In on Hf's site near the interface of amorphous HfO2 on amorphous InGaZn4O7, 2.0 Å into the amorphous HfO2 from interface 2, at a site bonded to 8 O by r2SCAN (remark: one site in one model; the glass itself may hold the carrier; includes a wider rearrangement of the stack; not converged with the cell's size; the same calculation in HSE06 missed its lab check) -> defect level (0/-1) above E_V of a-InGaZn4O7 0.44 eV
O_i near the a-Al2O3/a-InGaZn4O7 interface, site in a-Al2O3 at 4.4 Å from interface no. 1, coordinated by 3 Al in the +2 state and by 4 Al in the -2 state by HISS (remark: one site in one model; the glass itself may hold the carrier; includes a wider rearrangement of the stack; the defect moves or rebonds away from this site; not converged with the cell's size; its depth differs with its charge; the same calculation in HSE06 missed its lab check) -> defect level (+2/+1) above E_V of a-InGaZn4O7 0.85 eV